First-principles data

Zr2PtNiGe2 in P-4m2, tetragonal / DFT-PBE / ΔHf -0.9 eV per atom
diamond (carbon), (001) biaxial strain, ε = -1.5% / DFT-PBE / lowest optical phonon frequency at Γ (imaginary shown as negative) 1317 cm⁻¹ / relative permittivity εr (electronic contribution, averaged over directions) 5.820 / directionally averaged long-wavelength refractive index 2.412 / extraordinary minus ordinary refractive index 0.044 [experiment: unstrained C (diamond, Fd-3m): electronic permittivity = 5.5 (300 K), refractive index = 2.41 (red light); unstrained C (graphite, P63/mmc): size of the birefringence = 0.5 (single crystal)]
Mn3PtN in P-4m2, tetragonal, (001) biaxial strain, ε = -3.6% / PET-OMat-S (machine-learned potential) (remark: doubtful) / strain-induced change in total energy 21.41 meV/atom / average in-plane stress (σxx + σyy)/2 (tensile > 0) -7.424 GPa
CoSe2 (cobalt diselenide) in Pa-3, cubic, using the CoTe2 cell parameters / PW91 / magnetic moment per atom 0.3 μB per atom
fcc platinum / DFT (LDA) / incompressibility 313 GPa [experiment: bulk modulus = 282.7 GPa (fcc, 298 K, derived from single-crystal elastic constants)]
scheelite-type sodium rhenate(VII) / DFT-PBE / ΔHf -1.9 eV per atom [experiment: formation enthalpy = -1.826 eV/atom (298 K)]
ordered Ba0.5Sr0.5TiO3 in Pmm2, orthorhombic / PET-MAD-S 1.6 (machine-learned potential) / V/N 12 Å³ per atom
Si3CGe2 in Cm, monoclinic / DFT-PBEsol / electronic density of states near the Fermi level (within about 0.4 eV) 0.152 states/eV per atom
CrNbN2 in R-3m / DFT-PBEsol / electronic density of states near the Fermi level (within about 0.2 eV) 0.511 states/eV per atom / Fermi-surface average of vF 4.883 10⁵ m/s / spin polarization near the Fermi level 5.00 % / maximum local spin moment 1.784 μB
CaCu5-type GdCo5 / MACE-MPA-0 (machine-learned potential) / ΔHf -0.1 eV per atom
TiSSe, sheet / DFT-PBE (remark: doubtful) / workfunction 5.4 eV
Sr2ZnWS6 in Fm-3m, cubic / PET-OMat-S (machine-learned potential) / V/N 22 Å³ per atom
AlBNSb in P-6m2, hexagonal / PET-MAD-S 1.6+D3(BJ) (machine-learned potential) / incompressibility 66 GPa
NbMo in Cmmm, orthorhombic, (001) biaxial strain, ε = -2% / DFT (LDA) / lowest optical phonon frequency at Γ (imaginary shown as negative) 186.7 cm⁻¹
CoWP in Pnma, orthorhombic, at a pressure of 12 GPa / DFT-r2SCAN / V/N 12 Å³ per atom
LiTlZn2H6 in P4/mmm, at 5 GPa / DFT-r2SCAN / electronic density of states near the Fermi level (within about 0.2 eV) 0.052 states/eV per atom